Task: estimate the GGA-PBEsol result for MgO₆Sc₂Si (R-3, rhombohedral).
Answer: compression modulus 151 GPa

Q: What does EAM (force field) give for Ag₂Mo (R-3m, rhombohedral)?
A: The compression modulus is 107 GPa.

Task: estimate the GGA-PBEsol result for Ir₃SrTi₂ (P4/mmm, tetragonal).
Answer: compression modulus 147 GPa

Task: estimate the r²SCAN result for GaMoTi₂ (Fm-3m, cubic).
Answer: compression modulus 162 GPa

Q: What does HISS give for CsF₆Fe (R-3m, rhombohedral)?
A: The compression modulus is 12 GPa.

Task: estimate the GGA-PBEsol result for Sr2ScRuO6 (Fm-3m) (remark: not the ground state).
Answer: compression modulus 163 GPa

Task: estimate the GGA-PBEsol result for MgIn₂Te₄ (magnesium indium telluride) (P-42m, tetragonal).
Answer: compression modulus 27 GPa

Task: estimate the PET-OMAD-S (machine-learned potential) result for C₄MoTi₄V₃ (R3m, rhombohedral) (remark: doubtful: the cell is unstable against strain in DFT).
Answer: compression modulus 169 GPa